First-principles data

amorphous SiO2 with 4.1 OH per nm², reaction O-H* + MoOCl4 → O-MoOCl3* + HCl at a full inhibitor layer of bis(dimethylamino)dimethylsilane (bound by SiMe2(NMe2)2 + H* → SiC4H12N* + C2H7N; 2.1 per nm²), less one molecule per cell,, 1.45 nm² cell, gas at 10 Pa
functional: transition-state theory on optB88-vdW//r2SCAN+rVV10
remark: not checked against measurements; one patch of a glass that a learned potential made; the adsorbed precursor is ionized, so this holds only at about one per cell; the reference layer relaxed to a lower form; the slab has a lower form; with estimated vibrations
Arrhenius activation energy of the reaction from the adsorbed state at 400 °C: 0.96 eV
log10(k/s⁻¹) from the adsorbed state at 400 °C: 5.8